Simulation summary

* hexagonal tantalum silicide (TaSi2) in #180, Ru substitutional on Si: optB86b-vdW on r²SCAN geometries (remark: not checked against measurements) solution energy of Ru relative to bulk Ru and bulk Si 1.42 eV
* β-Si3N4(0001) with 6.0 NH2 and 6.0 NH per nm², band of the skeletal bend at C bonded to three C and Hf (mixed with the skeletal bend at CH bonded to two C and Hf; the lower in wavenumber of 2 such; 4 modes per cell) at the reacting site after the step N-H* + Hf(MeCp)2Me(OMe) → N-Hf(MeCp)2(OMe)* + CH4, 1.5 nm² cell: rev-vdW-DF2 (remark: not checked against measurements; the product may have lower forms; less sure, as it couples to atoms that were held) out-of-plane IR intensity per cell 2.6 km/mol
* the second transition state in the aqueous cleavage of the Si-Si bond of Si(OH)3-SiH3 (a cluster model of silicon) by HF with H3O⁺, 3 further explicit waters, etchant at 1 mol/L, its parts already together, associative path; at this point: Si-Si breaks and 2 H transfers: ωB97M-V/SMD//B3LYP-D4 Si–Si(leaving group) Wiberg bond index 0.15, IAO partial charge of the central Si 1.96 e, leaving-silicon IAO charge -0.29 e
* aluminum atom replacing molybdenum in a free-standing 2H-MoSe2 monolayer: rev-vdW-DF2 (remark: a lower bound, as the guest's own compounds aren't counted; not checked against measurements) neutral dopant formation energy in Mo-rich conditions with fcc Al as the dopant reference 2.80 eV, neutral dopant formation energy in Se-rich conditions with fcc Al as the dopant reference 0.95 eV
* the reaction SiI* + H* → HI* + Si* on Ni-terminated δ-Ni2Si(100) (axes b < a < c): harmonic transition-state theory on r²SCAN+rVV10//rev-vdW-DF2 (remark: the same calculation in rev-vdW-DF2 missed its lab check on barriers; a bond is so stretched that an adsorbate may be little more than its pieces; a lower path, on which other bonds change too, may exist) 200 °C forward rate constant per site at unit coverages, log10(k/s⁻¹) -2.1, 300 °C forward rate constant per site at unit coverages, log10(k/s⁻¹) 0.5, 400 °C forward rate constant per site at unit coverages, log10(k/s⁻¹) 2.3
* hexagonal Sr-Hg compound SrHg2 in #191, relaxed using the r2SCAN functional: r²SCAN (remark: the lattice has imaginary phonons at 295 K in one or more functionals) G/A (ballistic) across (0001) 0.380 ×10¹⁵ S/m², G/A (ballistic) across (10-10) 0.437 ×10¹⁵ S/m², G/A (ballistic) across (11-20) 0.425 ×10¹⁵ S/m², G/A (ballistic) across (10-11) 0.466 ×10¹⁵ S/m²
* monoclinic HfO2 in P21/c, vacancy of O, on the O site with 3 Hf neighbours at a mean 2.08 Å, net spin 0 μB at charge +2 and 1 μB at charge +1: r²SCAN (remark: such barriers missed their lab check, and real ones can be far lower) ΔE_b for e⁻ capture (Marcus), initial charge state +2 0.06 eV
* polar orthorhombic (Pca21) ZrO2 with 6.25% Ce on the cation sites, the dopants filling adjacent cation planes in turn, normal to the b axis, unstrained Zr30Ce2O64 supercell: r²SCAN+rVV10 average Born effective charge of Ce 5.54 e, average Born effective charge of Zr 5.41 e, average Born effective charge of O -2.71 e
* breakdown of CH2NH already adsorbed on cobalt (0001) into CH2* and NH*: optB88-vdW//rev-vdW-DF2 (remark: not checked against measurements) reaction energy E_rxn, non-interacting separate adsorbates -0.38 eV
* bare Ru(0001) surface, N atom (in C2H6N; bonded to 2 C, and to 2 Ru of the surface) of reacted Sn(NMe2)4 (split into C6H18N3Sn (on Ru) and C2H6N (on Ru)), surface coverage 0.99 nm⁻²: PBEsol ΔSCF on r²SCAN+rVV10 geometries (remark: its lab check passed, but had no case like this; other products may be lower) BE(N 1s) relative to the Fermi edge with single-line experimental calibration 398.66 eV
* pristine TiN(100), reaction Mo(NMe2)4 → C8H23MoN4* + H* (by C-H scission, on the surface's metal atoms; Mo(NMe2)4 = tetrakis(dimethylamido)molybdenum) at a full inhibitor layer of acetic acid (bound by AcOH → C2H3O2* + ½ H2; 5.6 per nm²), 1.78 nm² surface unit cell: rev-vdW-DF2//r²SCAN+rVV10 (remark: not checked against measurements; from a constrained structure, not a true saddle) transition-state energy referenced to the reactants at infinite separation 3.01 eV, E_TS(inhibited) − E_TS(uninhibited), each at its best site 5.45 eV
* interstitial H in amorphous Ga-Zn oxide (Ga:Zn = 5:1), 174-atom sample no. 8, Fermi level at the conduction band minimum, against ½H2: HSE06 (remark: a learned potential made the glass; not checked against measurements) ΔE_f of the most stable configuration among the sites, q = +1 -0.18 eV, lowest formation energy over sites at charge -1, considering only hydride configurations at -1 0.32 eV, formation energy of the charge -1 defect at its most stable site as an OH group with two electrons trapped alongside 0.15 eV
* bare W(110), surface W atom (bonded to 10 W, and to Si of the adsorbate; 0.1 Å above the adsorbate-free surface's top heavy atom; one of 2 alike) beside reacted SiCl4 (split into ClSi (on W) and 3 × Cl (on W)), coverage 0.88 per nm²: r²SCAN ΔSCF on r²SCAN+rVV10 geometries (remark: its lab check passed, but had no case like this; other products may be lower) BE(W 4f7/2) relative to the Fermi edge with single-line experimental calibration 31.24 eV, ΔE_B(W 4f7/2) relative to the substrate line -0.15 eV, initial-state contribution to the substrate-referenced tungsten 4f7/2 binding-energy shift 0.01 eV, core-hole screening contribution to the W 4f7/2 BE shift relative to the substrate signal -0.16 eV
* Mo(s) formation from MoF6(g) and 3 HCOOH(g) with 3 CO2(g) and 6 HF(g) as by-products: ωB97M(2) with measured sublimation enthalpies (remark: the same calculation in ωB97M-V missed its lab check) reaction enthalpy at 298 K -0.66 eV
* gas-phase abstraction WH2Cp2 + CH3 → WHCp2 + CH4: transition-state theory with Eckart tunneling on ωB97M-V//ωB97X-D3(BJ) (remark: not checked against measurements; strong spin-orbit coupling is left out) log10 P_rxn (per collision, T = 100 °C, high-pressure limit) -4.6, log10 P_rxn (per collision, T = 200 °C, high-pressure limit) -4.3, log10 P_rxn (per collision, T = 300 °C, high-pressure limit) -4.0, log10 P_rxn (per collision, T = 400 °C, high-pressure limit) -3.9
* SiH4* on Si/Ti-terminated Ti5Si3(0001): RPBE//rev-vdW-DF2 (remark: the same calculation in rev-vdW-DF2 missed its lab check; its magnetic state may differ from rev-vdW-DF2's; the program warned about an electronic state) energy of adsorption (negative = exothermic) -1.66 eV